Calculated properties

* beta-Si₃N₄ (#176), complex of a phosphorus-on-silicon substitution and an oxygen-on-nitrogen substitution (P(Si)–O(N)), charge state -2, C1 symmetry: r2SCAN mean distance from O to 2 Si neighbours (for the defect's O) 1.633 Å, net spin moment 0 μB